| Crystal | Symmetry | Method | Result |
|---|---|---|---|
| HfRuSn | P-62m | r2SCAN meta-GGA | density 12.01 g/cm³; energy above competing phases 37 meV/atom; cohesive energy 5.87 eV/atom; states at Fermi level 0.29 per eV per atom |
| orthorhombic Ag4 Tm2 Zn3 | Fmmm | r2SCAN meta-GGA | density 9.89 g/cm³; energy above competing phases -29 meV/atom; states at Fermi level 0.48 per eV per atom |
| orthorhombic O9 Ti3 Y2 | Pna21 | r2SCAN meta-GGA | density 4.60 g/cm³; energy above competing phases 27 meV/atom; cohesive energy 6.98 eV/atom |
| rhombohedral F3 O3 Pb3 Rb1 | R3 | r2SCAN+rVV10 | density 7.28 g/cm³; energy above competing phases 135 meV/atom; cohesive energy 3.95 eV/atom |
| hexagonal In1 Mo3 Se3 | P63/m | r2SCAN+rVV10 | density 6.92 g/cm³; cohesive energy 4.61 eV/atom |
| rhombohedral Cl1 H1 Y1 | R-3m | r2SCAN+rVV10 | density 3.78 g/cm³; energy above competing phases -60 meV/atom; cohesive energy 4.36 eV/atom; states at Fermi level 0.16 per eV per atom |
| Y2ScGa6 | P6/mmm | r2SCAN meta-GGA | density 5.88 g/cm³; energy above competing phases 28 meV/atom; cohesive energy 3.95 eV/atom; states at Fermi level 0.38 per eV per atom |
| monoclinic Cs2 Te5 Zn2 | C2/m | r2SCAN+rVV10 | density 5.34 g/cm³; energy above competing phases -2 meV/atom; cohesive energy 2.70 eV/atom |